Calculated properties

| Crystal | System | Functional | Remark | Result |
|---|---|---|---|---|
| hydrogen interstitial (H_i) in amorphous Ga-Zn oxide with Ga:Zn = 1:2 | mean over 16 sites with 2 Zn around the site, Fermi level at the conduction band minimum, against ½H2 | HSE | a learned potential made the glass; not checked against measurements | formation energy in charge state -1 (hydride configurations only for charge -1) 0.53 eV |
| RuH(PF3)3 on Ru(0001) | - | optB88-vdW//rev-vdW-DF2 | the same calculation in rev-vdW-DF2 missed its lab check; some starts fell apart, so it may be short-lived | formation energy referenced to solid Ru and gas-phase HF, PH3 and H2 -8.44 eV |
| intact N2 molecule in the interstitial space of amorphous In–Ga–Zn oxide (In/Ga/Zn = 4/2/3) | at a void-edge site hosting molecular N2 at q = 0, neither N coordinated to a metal, EF = EC, N2 gas reference | HSE | a learned potential made the glass; not checked against measurements; without dispersion; one site in one model | charged-state formation energy (q = 0) 1.83 eV |
| MoO2(HBr)(NH2)Br on β-Mo2N(001) with both Mo and N atoms in the terminating layer | - | optB88-vdW//rev-vdW-DF2 | the same calculation in rev-vdW-DF2 missed its lab check; some starts fell apart, so it may be short-lived | formation energy w.r.t. Mo(s) + HBr(g) + NH3(g) + H2O(g) + H2(g) -6.26 eV |
| BF2 on Mo(111) | - | optB88-vdW//rev-vdW-DF2 | the same calculation in rev-vdW-DF2 missed its lab check | formation energy E_f with respect to gaseous HF, BH3 and H2 -3.70 eV |
| F_i in amorphous InGaZnO4 with a low mass density of 4.75 g/cm³ | site occupied as fluoride at defect charge -1, F lying 2.14 and 2.22 Å from two In cations and 2.34 Å from one Ga, electron chemical potential at the CBM, ½F2 reference state | HISS | a learned potential made the glass; not checked against measurements; one site in one model | charged-state formation energy (q = -1) -4.54 eV |
| atomic Ru adsorbed on Al-terminated RuAl(100) precovered with 7.4 Al per nm² | 1.07 nm² cell | RPBE//rev-vdW-DF2 | the same calculation in rev-vdW-DF2 missed its lab check on clean surfaces | formation energy with respect to Ru(s) -0.05 eV; change in adsorbate binding energy from the clean surface (positive = weakened, negative = strengthened) -1.16 eV |
| Pt(acac) adsorbed on Pt(111) | acac: acetylacetonate | RPBE//rev-vdW-DF2 | the same calculation in rev-vdW-DF2 missed its lab check | formation energy referenced to solid Pt and gas-phase CH4, H2O and H2 6.85 eV |
| CH3N(CH2)CH2 on Al/Sc-terminated Al3Sc(111) | - | optB88-vdW//rev-vdW-DF2 | the same calculation in rev-vdW-DF2 missed its lab check | formation energy E_f with respect to gaseous CH4, NH3 and H2 2.28 eV |
| COH on N/Ti-terminated TiN(100) | - | r2SCAN+rVV10//rev-vdW-DF2 | the same calculation in rev-vdW-DF2 missed its lab check | formation energy E_f with respect to gaseous CH4, H2O and H2 3.09 eV |
| C adatom on the Ir(211) surface with an initial O areal density of 3.7 nm⁻² | 1.09 nm² surface supercell | rev-vdW-DF2 | this method missed its lab check on clean surfaces | formation energy ΔEf with respect to gaseous CH4 and H2 1.77 eV; change in adsorbate binding energy from the clean surface (positive = weakened, negative = strengthened) 0.50 eV |
| RhCl(PF3) adsorbed on Rh(111) precovered with 6.0 Cl per nm² | 1.01 nm² cell | r2SCAN+rVV10//rev-vdW-DF2 | the same calculation in rev-vdW-DF2 missed its lab check on clean surfaces; the layer rearranges into a higher form than its reference, and a lower one may exist; an adsorbed state may be short-lived; the slab's lower magnetic state isn't used | formation energy w.r.t. Rh(s) + HCl(g) + HF(g) + PH3(g) + H2(g) -2.26 eV; change in adsorbate binding energy from the clean surface (positive = weakened, negative = strengthened) 1.60 eV |
| Cl_O in a-In2O3 | mean over 3 sites with 3 In around the defect's anion, Fermi level at the conduction band minimum, against ½Cl2 and ½O2 | HSE | a learned potential made the glass; not checked against measurements; some sites trap no further electrons | charged-state formation energy (q = +1) 1.10 eV |
| Co(C2H5)Cl on Al/Co-terminated CoAl(110) | - | rev-vdW-DF2 | this method missed its lab check; the program warned about an electronic state | formation energy referenced to solid Co and gas-phase CH4, HCl and H2 0.71 eV |
| Cl on O's site in amorphous In-Zn oxide (In:Zn = 2:1) | at an O site originally bonded to In at 2.05 Å, In at 2.10 Å, In at 2.20 Å, In at 2.34 Å, Fermi level at the conduction band minimum, against ½Cl2 and ½O2 | DD-PBE0 | a learned potential made the glass; not checked against measurements; one site in one model; includes a lasting rearrangement of the glass | charged-state formation energy (q = +1) 1.17 eV; charged-state formation energy (q = -1) 3.81 eV |
| Rh(CH2CHCH2)(CH2CHCH) adsorbate on Si-terminated RhSi(011) with the MnP structure (lattice axes b < a < c) | - | RPBE//rev-vdW-DF2 | the same calculation in rev-vdW-DF2 missed its lab check; some starts fell apart, so it may be short-lived | formation energy referenced to solid Rh and gas-phase CH4 and H2 6.90 eV |